Calculated properties

Q: What does r2SCAN give for PtRh2Te2 (Ibam)?
A: The 5d-projected local density of states at the Fermi level per eV per platinum atom is 0.21, the 4d-projected local density of states at the Fermi level per eV per rhodium atom is 0.40, the 5s-projected local density of states at the Fermi level per eV per tellurium atom is 0.028 and the 5p-projected local density of states at the Fermi level per eV per tellurium atom is 0.17.

Q: What does r2SCAN with spin–orbit coupling give for CaZnTeO5 (C2/c)?
A: The magnitude of the valence-band spin splitting is 0.00 meV, the valence-band spin-splitting strength αv is 0.00 eV Å, the conduction-band spin splitting is 0.00 meV and the conduction-band spin-splitting coefficient α is 0.00 eV Å.

Q: What does r2SCAN give for Sc8CuTe3 (Pm)?
A: The average volume of scandium atoms by Bader partitioning is 16.8 Å3, the average volume of copper atoms by Bader partitioning is 32.3 Å3 and the average volume of tellurium atoms by Bader partitioning is 36.7 Å3.

Q: What does r2SCAN+rVV10 give for Ac2SnAt2 (R-3m)?
A: The average partial charge on actinium by Bader partitioning is 1.75 e, the average partial charge on tin by Bader partitioning is -2.07 e and the average partial charge on astatine by Bader partitioning is -0.71 e.

Task: estimate the r2SCAN result for Mg6Rh2Au (P-3m1).
Answer: ΔEf -0.39 eV/atom

Task: estimate the r2SCAN+rVV10 result for Cu2AuF8 (P-1).
Answer: elastic constant C24 10.7 GPa, elastic constant C25 -10.4 GPa, elastic constant C26 1.6 GPa, elastic constant C34 3.3 GPa, elastic constant C35 -8.5 GPa and elastic constant C36 -1.6 GPa

Q: What does r2SCAN with spin–orbit coupling give for Tl2CdZnF6 (P4/mmm)?
A: The magnitude of the valence-band spin splitting is 0.00 meV, the valence-band spin-splitting strength αv is 0.00 eV Å, the conduction-band spin splitting is 0.00 meV and the conduction-band spin-splitting coefficient α is 0.00 eV Å.

Task: estimate the r2SCAN result for GaPO4 (P2_1).
Answer: O 2p electron count per atom (filled states) 5.0 and DOS-weighted average of E − E_VBM over occupied O 2p states -2.40 eV

Q: What does r2SCAN+U+rVV10 shifted to the HSE06 gap give for Fe2SnBr6Cl2 (P-3)?
A: The n(E ⊥ c) at 589 nm is 2.65 and the refractive index n in the crystallographic c direction at λ = 589 nm is 2.44.

Task: estimate the r2SCAN result for Cu3PdO6 (P2/m).
Answer: average partial charge on copper by Bader partitioning 1.33 e, average partial charge on palladium by Bader partitioning 1.48 e and average partial charge on oxygen by Bader partitioning -0.91 e

Q: What does r2SCAN+U give for NpPuO5 (C2/c)?
A: The ΔEf is -3.11 eV/atom.

Task: estimate the r2SCAN+rVV10 result for Rb2K2BeP2 (R-3m).
Answer: electron effective mass m* 0.33 m_e

Task: estimate the r2SCAN result for YIrC (P42/mmc).
Answer: G 64.1 GPa, Young's modulus E 168 GPa, Poisson ratio 0.31, density ρ 9.81 g/cm^3, bulk modulus 120 GPa and elastic anisotropy index Aᵁ 3.6

Q: What does r2SCAN+U give for LiMn(HPO4)2 (P2_12_12)?
A: The average spin moment per Mn atom including induced moments is 4 μ_B.

Q: What does r2SCAN+rVV10 give for KIn3Cl4 (P2/c)?
A: The dNN(In–Cl) is 2.74 angstrom and the dNN(K–Cl) is 3.08 angstrom.

Task: estimate the r2SCAN result for BaZn3Al3 (P2_1/m).
Answer: 5d-projected local density of states at the Fermi level per eV per barium atom 0.59, 3d-projected local density of states at the Fermi level per eV per zinc atom 0.009 and 3p-projected local density of states at the Fermi level per eV per aluminum atom 0.29

Task: estimate the r2SCAN result for Rb2Si3B2O10 (Fdd2).
Answer: absolute value of the nuclear quadrupole coupling constant of boron 0.111 MHz and highest NQR transition frequency for B 0.058 MHz

Q: What does r2SCAN give for MgHf5Ir6 (Immm)?
A: The main component Vzz of the EFG tensor at Mg is 0.25 ×10²¹ V/m², the asymmetry parameter η of the Mg EFG tensor is 0.51, the absolute value of the nuclear quadrupole coupling constant of magnesium is 1.19 MHz and the highest NQR transition frequency for Mg is 0.341 MHz.

Task: estimate the r2SCAN result for NbMnSi (P-62m).
Answer: g(EF) 0.56 per eV per atom

Task: estimate the r2SCAN+rVV10 result for NaLiGa2Se4 (I-4).
Answer: energy above the hull (EAH) 25 meV/atom, crystal binding energy relative to isolated atoms 3.45 eV/atom and density ρ 4.07 g/cm^3

Q: What does r2SCAN give for Sr2Ir2Al (Immm)?
A: The wavelength of the dip in reflectivity is 470 nm and the reflectance at the dip minimum is 40 %.

Task: estimate the r2SCAN result for BaAuIn (P-6m2).
Answer: R at λ = 450 nm 48 %, R at λ = 550 nm 57 %, R at λ = 633 nm 58 % and R at λ = 650 nm 58 %

Task: estimate the r2SCAN+rVV10 shifted to the HSE06 gap result for Ac2PbAt2 (R-3m).
Answer: calculated absorption onset energy minus bandgap 0.14 eV, photon energy hν at the 10 per micron onset of direct absorption 0.88 eV, α at 589 nm (direct transitions only) 22 per μm and ideal solar conversion efficiency of a 0.5 micron thick PV cell without phonon-assisted absorption 21.3 %

Task: estimate the GW (G0W0 from r2SCAN) result for YBiO4 (P2/c).
Answer: calculated band gap 2.27 eV

Task: estimate the r2SCAN+rVV10 result for C9H10CeNO12 (P-1).
Answer: electron effective mass m* 6.80 m_e

Task: estimate the r2SCAN result for Dy3Sc2S7 (C2/m).
Answer: R at λ = 450 nm 23 %, R at λ = 550 nm 19 %, R at λ = 633 nm 15 % and R at λ = 650 nm 14 %

Q: What does r2SCAN give for Ba4Pd3Si (Pmm2)?
A: The (ρλ)_max (worst transport axis) is 115 ×10⁻¹⁶ Ω m².

Task: estimate the r2SCAN result for PtAu7 (Fm-3m).
Answer: G 26.9 GPa, Young's modulus E 76.5 GPa, Poisson ratio 0.42, density ρ 19 g/cm^3, bulk modulus 168 GPa and elastic anisotropy index Aᵁ 0.79

Q: What does r2SCAN give for La2Au4ZnSi3 (P-4m2)?
A: The elastic constant C11 is 183 GPa, the elastic constant C12 is 60.4 GPa, the elastic constant C13 is 96.4 GPa, the elastic constant C33 is 155 GPa, the elastic constant C44 is 60.1 GPa and the elastic constant C66 is 39.4 GPa.

Task: estimate the r2SCAN result for RbBiF4 (Pmmn).
Answer: effective mass of electrons along the crystallographic a axis 1.0 m_e, electron effective mass along b 1.6 m_e and electron effective mass me* along the c direction 6.2 m_e

Task: estimate the r2SCAN+rVV10 result for Ba(OH)2·H2O (Pmc2_1).
Answer: main component Vzz of the EFG tensor at Ba -11.2 ×10²¹ V/m², asymmetry parameter η of the Ba EFG tensor 0.63, absolute value of the nuclear quadrupole coupling constant of barium 64.1 MHz and highest NQR transition frequency for Ba 34.1 MHz

Q: What does r2SCAN give for CsTl2Cu2F7 (Immm)?
A: The dNN(Cu–F) is 1.86 angstrom, the dNN(Tl–F) is 2.68 angstrom and the dNN(Cs–F) is 2.94 angstrom.